| Formula | Case | Theory | Highest zone-center phonon frequency of the computed cell [cm^-1] | Elastic strain energy [meV/atom] | Average in-plane stress (tensile positive) [N/m] |
|---|---|---|---|---|---|
| CdO | sheet, +2.4% biaxial strain in its plane | DFT (PBE) | 395.6 | 20.19 | 2.715 |